At the HSE06 level, trigonal CoNiCuSn₂ (space group P3m1) shows a lowest optical phonon frequency at Γ (imaginary shown as negative) of 114.7 1/cm.
At the PET-OMat-S (machine-learned potential) level, MoRu2Cu (space group P4/mmm) shows a lowest optical phonon frequency at Γ (imaginary shown as negative) of 57.83 1/cm.
At the optB88-vdW level, GeSe (space group I4/mmm) (at 2 GPa) shows a lowest optical phonon frequency at Γ (imaginary shown as negative) of -65.48 1/cm.
At the PBEsol level, tetragonal Mo₈Al₃B (space group P422) shows a lowest optical phonon frequency at Γ (imaginary shown as negative) of 100.3 1/cm.
According to PBEsol, tetragonal Ga₄Al₂P₃As₃ (space group P4̄m2) (+3% strain applied along the [100] axis) has a lowest optical phonon frequency at Γ (imaginary shown as negative) of 57.43 1/cm.
At the PBEsol level, tetragonal Sc₄AuZn₃ (space group P4/mmm) shows a lowest optical phonon frequency at Γ (imaginary shown as negative) of 26.70 1/cm.
According to HSE06, tetragonal LaInTe (space group P4/nmm) has a lowest optical phonon frequency at Γ (imaginary shown as negative) of 37.52 1/cm.
According to LDA, tetragonal Na₂InGaSe₄ (space group I4̄) (under 1.5 GPa pressure) (remark: doubtful: it relaxed to a cell whose proportions differ from the given one's by over 8%) has a lowest optical phonon frequency at Γ (imaginary shown as negative) of 45.42 1/cm.
At the PBEsol level, tetragonal In₄GeSb₂S (space group I4̄2m) shows a lowest optical phonon frequency at Γ (imaginary shown as negative) of 39.33 1/cm.
At the r2SCAN+D3(BJ) level, orthorhombic VClBr₃ (space group Pmn2₁) (under 2 GPa pressure) shows a lowest optical phonon frequency at Γ (imaginary shown as negative) of -271.9 1/cm.
According to PET-OMat-S+D3(BJ) (machine-learned potential), rhombohedral CsBiS₂ (space group R3m) has a lowest optical phonon frequency at Γ (imaginary shown as negative) of 44.30 1/cm.
According to MACE-MPA-0 (machine-learned potential), orthorhombic Eu₂Pd₃ (space group Immm) has a lowest optical phonon frequency at Γ (imaginary shown as negative) of 56.82 1/cm.